Computed values

When Ga substituting for Au (GaAu) (next to 10 Au and 2 Sc) in ScAu<sub>5</sub> intermetallic (space group P-62m) (1 in 30) is calculated with PBEsol, the substitution energy is -0.36 eV.
When CaNiCu<sub>4</sub> intermetallic (space group P-6m2) is calculated with GAM, the formation enthalpy is 0.07 eV per atom.
We ran r²SCAN on Sc substituting for Ca (ScCa) in Ba<sub>2</sub>SrCa intermetallic (space group F-43m) (1 in 8) and found that its unit cell dimension a is 9.580 angstrom, its average nearest-neighbor distance at the 8-coordinate dopant site is 3.959 angstrom and its volumetric strain based on volume per atom is -1.994 %.
We ran BEEF-vdW on Se substituting for O (next to 4 Y) in Y6MoO12 (space group R-3) (1 in 36) (remark: doubtful: it includes the strain energy of another functional's geometry) and found that its substitution energy is 5.75 eV.
When MgHf4Se8 (space group R-3m) is calculated with optPBE-vdW, the DOS within ~0.4 eV of E<sub>F</sub> is 0.349 states/eV per atom.
When Li<sub>2</sub>MoOF<sub>5</sub> (space group Cm) is calculated with r²SCAN, the unit cell dimension a is 4.893 angstrom, the unit cell dimension b is 8.581 angstrom and the c-axis length is 4.520 angstrom.
We ran N12 on the (110) surface of YHf4Ru5 (space group P4/mmm) (9.1 Å film) and found that its DOS within ~0.2 eV of E<sub>F</sub> is 0.786 states/eV per atom.
When the (110) surface plane of Rb<sub>2</sub>TeO<sub>2</sub>F<sub>4</sub> (space group C2/m) (15.6 Å film) is calculated with r²SCAN, the surface energy is 0.21 J m-2.
When the (110) surface plane of FeCo<sub>2</sub>Pt<sub>5</sub>Ni<sub>2</sub> intermetallic (space group P4/mmm) (5.7 Å film) is calculated with HSE06 (remark: doubtful: the cells may be in different spin or electronic states, so their differences needn't come from the stated change), the net magnetic moment μ is 1.23 μB/atom.
We ran r2SCAN+D3(BJ)-ATM on N substituting for O (NO) (site 1 of 6) in CdHg<sub>2</sub>SeO<sub>6</sub> (space group P-1) (1 in 24) and found that its total spin moment per cell is 1 Bohr magnetons and its largest on-site spin moment is 0.626 Bohr magnetons.
We ran PBEsol on the (010) surface of CdHgSe2 (space group Cm) (10.8 Å film) and found that its calculated electronic band gap is 0.71 eV.
When Nb substituting for Zn in zinc-blende ZnSe (space group F-43m) (1 in 16) is calculated with r²SCAN, the total spin moment per cell is 2.926 Bohr magnetons and the largest on-site spin moment is 1.807 Bohr magnetons.